1. Na4HgP2 (R-3m): r2SCAN+rVV10 average partial charge on sodium by Bader partitioning 0.81 e, average partial charge on mercury by Bader partitioning -0.28 e, average partial charge on phosphorus by Bader partitioning -1.48 e
2. Co4RhPt3 (C2/m): DFT (r2SCAN) average partial charge on cobalt by Bader partitioning 0.36 e, average partial charge on rhodium by Bader partitioning -0.03 e, average partial charge on platinum by Bader partitioning -0.46 e
3. KOH·4H2O (P2_1/c): r2SCAN+rVV10 average partial charge on potassium by Bader partitioning 0.89 e, average partial charge on oxygen by Bader partitioning -1.29 e, average partial charge on hydrogen by Bader partitioning 0.62 e
4. C10H13Cl3S2Se (P-1): r2SCAN+rVV10 average partial charge on carbon by Bader partitioning -0.08 e, average partial charge on hydrogen by Bader partitioning 0.09 e, average partial charge on selenium by Bader partitioning 0.62 e, average partial charge on sulfur by Bader partitioning 0.23 e, average partial charge on chlorine by Bader partitioning -0.48 e
5. Sr2GdSbO6 (P21/c): DFT (r2SCAN) average partial charge on strontium by Bader partitioning 1.62 e, average partial charge on gadolinium by Bader partitioning 2.13 e, average partial charge on antimony by Bader partitioning 3.04 e, average partial charge on oxygen by Bader partitioning -1.40 e
6. RaRhF5 (Immm): DFT (r2SCAN) average partial charge on radium by Bader partitioning 1.79 e, average partial charge on rhodium by Bader partitioning 1.65 e, average partial charge on fluorine by Bader partitioning -0.69 e
7. CaAgSeI (R-3m): r2SCAN+rVV10 average partial charge on silver by Bader partitioning 0.29 e, average partial charge on calcium by Bader partitioning 1.50 e, average partial charge on selenium by Bader partitioning -1.04 e, average partial charge on iodine by Bader partitioning -0.75 e
8. Pd3Be (Cmcm): DFT (r2SCAN) average partial charge on palladium by Bader partitioning -0.52 e, average partial charge on beryllium by Bader partitioning 1.55 e
9. Sc4Pt2Al (R-3m): DFT (r2SCAN) average partial charge on scandium by Bader partitioning 1.54 e, average partial charge on platinum by Bader partitioning -2.87 e, average partial charge on aluminum by Bader partitioning -0.41 e
10. Sr2CuF8 (P-1): DFT (r2SCAN) average partial charge on strontium by Bader partitioning 1.74 e, average partial charge on copper by Bader partitioning 1.60 e, average partial charge on fluorine by Bader partitioning -0.64 e
11. YSc2As3 (Immm): DFT (r2SCAN) average partial charge on yttrium by Bader partitioning 1.80 e, average partial charge on scandium by Bader partitioning 1.69 e, average partial charge on arsenic by Bader partitioning -1.73 e
12. ordered ScIn0.2Ga0.8 (P4/mmm): DFT (r2SCAN) average partial charge on scandium by Bader partitioning 1.35 e, average partial charge on indium by Bader partitioning -1.19 e, average partial charge on gallium by Bader partitioning -1.39 e
13. CrMnCoSi (F-43m): DFT (r2SCAN) average partial charge on chromium by Bader partitioning 0.41 e, average partial charge on manganese by Bader partitioning 0.40 e, average partial charge on cobalt by Bader partitioning -0.39 e, average partial charge on silicon by Bader partitioning -0.41 e
14. Ca4PuTe5 (I4/mmm): r2SCAN+rVV10 average partial charge on calcium by Bader partitioning 1.47 e, average partial charge on plutonium by Bader partitioning 1.37 e, average partial charge on tellurium by Bader partitioning -1.45 e
15. Sc2TaFe (P4mm): DFT (r2SCAN) average partial charge on scandium by Bader partitioning 1.05 e, average partial charge on tantalum by Bader partitioning -0.57 e, average partial charge on iron by Bader partitioning -1.52 e
16. SrLaGa3 (Cmcm): DFT (r2SCAN) average partial charge on strontium by Bader partitioning 1.30 e, average partial charge on lanthanum by Bader partitioning 1.48 e, average partial charge on gallium by Bader partitioning -0.92 e
17. GdYO2 (R-3m): DFT (r2SCAN) average partial charge on gadolinium by Bader partitioning 0.78 e, average partial charge on yttrium by Bader partitioning 2.19 e, average partial charge on oxygen by Bader partitioning -1.49 e
18. Mo3Fe3C (Fd-3m): DFT (r2SCAN) average partial charge on molybdenum by Bader partitioning 0.65 e, average partial charge on iron by Bader partitioning -0.12 e, average partial charge on carbon by Bader partitioning -1.60 e
19. BaSrBiF2 (I4mm): r2SCAN+rVV10 average partial charge on barium by Bader partitioning 1.49 e, average partial charge on strontium by Bader partitioning 1.58 e, average partial charge on bismuth by Bader partitioning -1.33 e, average partial charge on fluorine by Bader partitioning -0.87 e
20. Y2MnCu3Ga4 (P-4m2): DFT (r2SCAN) average partial charge on yttrium by Bader partitioning 1.72 e, average partial charge on manganese by Bader partitioning 0.31 e, average partial charge on copper by Bader partitioning -0.67 e, average partial charge on gallium by Bader partitioning -0.44 e
21. Pd8Ge (I4/mmm): DFT (r2SCAN) average partial charge on palladium by Bader partitioning -0.07 e, average partial charge on germanium by Bader partitioning 0.53 e
22. WCrIr2 (I4/mmm): DFT (r2SCAN) average partial charge on tungsten by Bader partitioning 0.97 e, average partial charge on chromium by Bader partitioning 0.90 e, average partial charge on iridium by Bader partitioning -0.93 e
23. NaVF3 (Pnma): r2SCAN+U average partial charge on sodium by Bader partitioning 0.91 e, average partial charge on vanadium by Bader partitioning 1.61 e, average partial charge on fluorine by Bader partitioning -0.84 e
24. RbYP4O12 (P2_1/c): DFT (r2SCAN) average partial charge on rubidium by Bader partitioning 0.91 e, average partial charge on yttrium by Bader partitioning 2.41 e, average partial charge on phosphorus by Bader partitioning 3.87 e, average partial charge on oxygen by Bader partitioning -1.57 e
25. Cs2K3NaI6 (C2/m): r2SCAN+rVV10 average partial charge on cesium by Bader partitioning 0.80 e, average partial charge on potassium by Bader partitioning 0.83 e, average partial charge on sodium by Bader partitioning 0.89 e, average partial charge on iodine by Bader partitioning -0.83 e
26. Rh3AuGe4 (Pm): DFT (r2SCAN) average partial charge on rhodium by Bader partitioning -0.41 e, average partial charge on gold by Bader partitioning -0.52 e, average partial charge on germanium by Bader partitioning 0.44 e
27. MgZn2-type YbMg2: DFT (r2SCAN) average partial charge on ytterbium by Bader partitioning 0.97 e, average partial charge on magnesium by Bader partitioning -0.49 e
28. Hf3Pt3As4 (I-43d): DFT (r2SCAN) average partial charge on hafnium by Bader partitioning 1.92 e, average partial charge on platinum by Bader partitioning -1.29 e, average partial charge on arsenic by Bader partitioning -0.47 e
29. Cs2MgZnAs2 (Ibam): r2SCAN+rVV10 average partial charge on cesium by Bader partitioning 0.68 e, average partial charge on magnesium by Bader partitioning 1.58 e, average partial charge on zinc by Bader partitioning 0.49 e, average partial charge on arsenic by Bader partitioning -1.71 e
30. Sr3Ga3Ge2TaO14 (P321): DFT (r2SCAN) average partial charge on strontium by Bader partitioning 1.68 e, average partial charge on gallium by Bader partitioning 1.97 e, average partial charge on germanium by Bader partitioning 2.41 e, average partial charge on tantalum by Bader partitioning 3.05 e, average partial charge on oxygen by Bader partitioning -1.34 e
31. SrCa3Pt (Cm): DFT (r2SCAN) average partial charge on strontium by Bader partitioning 0.86 e, average partial charge on calcium by Bader partitioning 0.69 e, average partial charge on platinum by Bader partitioning -2.92 e
32. In3WO7 (P1): r2SCAN+U average partial charge on indium by Bader partitioning 1.99 e, average partial charge on tungsten by Bader partitioning 2.92 e, average partial charge on oxygen by Bader partitioning -1.27 e